YHf2N3 in C2/m, (131) surface by r2SCAN => work function 1.72 eV
rhombohedral silver technetium fluoride (Ag₆TcF₁₂) in R3̄, rhombohedral, (112̄0) surface plane by r2SCAN => work function 6.30 eV
hexagonal scandium molybdenum silicide (Sc₃Mo₂Si₃) in P6₃/mcm, hexagonal, (0001) surface plane by r2SCAN => work function 3.45 eV
hexagonal cesium molybdenum telluride (CsMo₃Te₃) in P6₃/m, hexagonal, (112̄0) surface plane by r2SCAN+rVV10 => work function 3.67 eV